Ge(100)-(2×1) passivated with one H per dimer atom (two per dimer), etch step (*Ge)2GeBr2 + Br(g) → (*Ge)GeBr3 + *Ge• (Br• breaking the Ge-Ge back bond; once the site has reacted with 1 HBr), surface unit cell of 1.28 nm²
functional: rev-vdW-DF2//r2SCAN+rVV10
remark: r2SCAN+rVV10 missed its lab check on barriers; a barrierless path may exist; its electronic state is in doubt; semilocal DFT tends to lower or remove radicals' barriers; the path was followed in a higher electronic state; the saddle covers only part of the step; without the halogen atom's spin-orbit coupling
transition-state energy relative to the separated reactants: -1.41 eV

La₂Si₂O₇ (amorphous), reaction Si-O + NH3 → Si-NH2 + H-O of one molecule with one Si-O bond, one scissile bond of 1.64 Å chosen for a low-energy product, 4 O around the attacked Si, 1 Si and 2 La around the leaving O at 86° and 165° to the scissile bond
functional: rev-vdW-DF2 on r2SCAN+rVV10 geometries
remark: barely checked against measurements; a learned potential made the glass; other bonds change too; probably about 0.2 eV too low, to judge by coupled cluster on molecules; the search is unsure in glasses with a metal
saddle-point energy (isolated molecule + pristine glass taken as zero): 1.65 eV

α-cristobalite SiO₂ cut along the (101) plane and hydroxylated to 4.9 Q³ Si–OH groups per nm², etch step (*O)2(*S)SiF + HF(g) + NH3(g) → (*O)2SiF2 + *SH + NH3(g) (HF breaking the Si-S back bond, with NH3 as the proton's relay; S in place of one of the site's O neighbours), 1.63 nm² supercell
functional: r2SCAN+rVV10
remark: this method missed its lab check on barriers
transition-state energy relative to the separated reactants: -0.66 eV
reverse barrier height measured from the adsorbed product state: 0.28 eV

amorphous TeO2, reaction Te-O + HF → Te-F + H-O of one molecule with one Te-O bond, at one 1.89 Å bond picked for a low transition state, with the attacked Te bonded to 4 O, and the leaving O to 2 Te at an angle of 107° to the bond
functional: PBE0-D3(BJ) on r2SCAN+rVV10 geometries
remark: barely checked against measurements; a learned potential made the glass; probably about 0.2 eV too low, to judge by coupled cluster on molecules; the highest of 3 saddles
saddle-point energy (isolated molecule + pristine glass taken as zero): -0.14 eV
barrier height from the molecule's lowest-energy configuration adjacent to the bond: 0.61 eV

amorphous As2Se3, reaction As-Se + H2 → As-H + H-Se of one molecule with one As-Se bond, at one 2.46 Å bond picked as typical, with the attacked As bonded to 3 Se, and the leaving Se to 1 Se and 1 As at an angle of 108° to the bond
functional: r2SCAN on r2SCAN+rVV10 geometries
remark: barely checked against measurements; a learned potential made the glass; other bonds change too; probably about 0.2 eV too low, to judge by coupled cluster on molecules
saddle-point energy (isolated molecule + pristine glass taken as zero): 1.97 eV
barrier height from the molecule's lowest-energy configuration adjacent to the bond: 1.34 eV

β-Si3N4(0001) with 6.0 NH2 and 6.0 NH per nm², etch step (*N)2(*NH)Si(CH3) + HCl(g) → (*N)2(*NH)SiCl + CH4(g) (HCl replacing CH3), 1.50 nm² cell
functional: RPBE//r2SCAN+rVV10
remark: r2SCAN+rVV10 missed its lab check on barriers; a higher saddle may lie on the way; the saddle may be that of another motion
transition-state energy relative to the separated reactants: 1.38 eV
reverse barrier height measured from the adsorbed product state: 2.56 eV

H-free amorphous silicon oxycarbide with 9 at.% C (Si₄₂C₁₀O₆₄ model), reaction Si-C + HCl → Si-Cl + H-C of one molecule with one Si-C bond, reaction at Si having 2 Si–O and 2 Si–C bonds, cleaving a representative 1.89 Å bond to C that is 4-fold coordinated by Si at 82°, 112° and 120° to the cleaved bond
functional: r2SCAN on r2SCAN+rVV10 geometries
remark: barely checked against measurements; the glass is a bond-switching model; probably about 0.2 eV too low, to judge by coupled cluster on molecules
saddle-point energy (isolated molecule + pristine glass taken as zero): 3.07 eV
barrier height from the molecule's lowest-energy configuration adjacent to the bond: 3.26 eV

SiOCN (amorphous, 11 at% H, model formula Si₄₀O₄₀N₁₈C₁₀H₁₄), reaction Si-C + H2S → Si-SH + H-C of one molecule with one Si-C bond, on average for 3 bonds taken as representative
functional: r2SCAN+rVV10
remark: barely checked against measurements; the glass is a bond-switching model; probably about 0.2 eV too low, to judge by coupled cluster on molecules; many such bonds gave no path
saddle-point energy (isolated molecule + pristine glass taken as zero): 2.46 eV
barrier height from the molecule's lowest-energy configuration adjacent to the bond: 2.67 eV

SiBCN (amorphous, 8 at% H, model formula Si₂₈B₂₄N₅₄C₈H₁₀), reaction Si-N + CH3OH → Si-OCH3 + H-N of one molecule with one Si-N bond, on average for 3 bonds taken as representative
functional: r2SCAN on r2SCAN+rVV10 geometries
remark: barely checked against measurements; the glass is a bond-switching model; this glass's gap and easiest reactions may be those of defects; probably about 0.2 eV too low, to judge by coupled cluster on molecules; many such bonds gave no path; at some sites the attacked bond doesn't fully break
saddle-point energy (isolated molecule + pristine glass taken as zero): 3.14 eV
barrier height from the molecule's lowest-energy configuration adjacent to the bond: 2.81 eV

silicon-rich hydrogenated amorphous silicon nitride (SiN:H) with 13% H (modelled as Si52N56H16), reaction Si-Si + HCl → Si-Cl + H-Si of one molecule with one Si-Si bond, at one 2.44 Å bond picked as typical, with the attacked Si bonded to 3 N and 1 Si, and the leaving Si to 3 N and 1 Si at angles of 90°, 114° and 119° to the bond
functional: r2SCAN+rVV10
remark: barely checked against measurements; the glass is a bond-switching model; probably about 0.2 eV too low, to judge by coupled cluster on molecules
saddle-point energy (isolated molecule + pristine glass taken as zero): 3.89 eV
barrier height from the molecule's lowest-energy configuration adjacent to the bond: 0.06 eV

amorphous LaAlO3, reaction Al-O + NH3 → Al-NH2 + H-O of one molecule with one Al-O bond, mean over 3 typical bonds
functional: rev-vdW-DF2 on r2SCAN+rVV10 geometries
remark: barely checked against measurements; a learned potential made the glass; probably about 0.2 eV too low, to judge by coupled cluster on molecules; the search is unsure in glasses with a metal; at some sites the attacked bond doesn't fully break; at some sites it includes a lasting rearrangement of the glass
saddle-point energy (isolated molecule + pristine glass taken as zero): 2.20 eV

organosilica glass (SiCOH) with Si:CH3 = 3:1 (model composition Si₃₀C₁₀O₅₅H₃₀), reaction Si-O + H2S → Si-SH + H-O of one molecule with one Si-O bond, attack at the Si of one SiO4 unit, 1.62 Å bond taken as typical, leaving O shared by 2 Si with a bridging angle of 137°
functional: r2SCAN+rVV10
remark: barely checked against measurements; the glass is a bond-switching model; probably about 0.2 eV too low, to judge by coupled cluster on molecules; the attacked bond doesn't fully break
saddle-point energy (isolated molecule + pristine glass taken as zero): 1.84 eV
barrier height from the molecule's lowest-energy configuration adjacent to the bond: 1.93 eV